DFT results

trigonal In2GaAl3P6 (space group P31m)
functional: GFN1-xTB (tight binding)
longitudinal sound velocity vl (polycrystalline): 5.776 km/s
shear sound speed (polycrystalline): 3.094 km/s
θD^el: 361.5 K

zinc-blende CdSe (space group F-43m), neutral Cd vacancy, 32-atom cell
functional: PBE+D3
remark: doubtful: the moment doesn't fit the electron count, so bands are partly filled on this k-mesh
net magnetic moment of the simulation cell (spin only): 0.691 μ_B
largest atomic spin magnetic moment: 0.091 μ_B

ice VIII (H2O) (space group I41/amd), nitrogen substituting for oxygen, 25% N
functional: PBE+D3(BJ)
net magnetic moment of the simulation cell (spin only): 1 μ_B

WC-type MoP, (11-20) facet, 11.3 Å film
functional: GGA-PBEsol
DOS within ~0.2 eV of EF: 0.743 states/eV per atom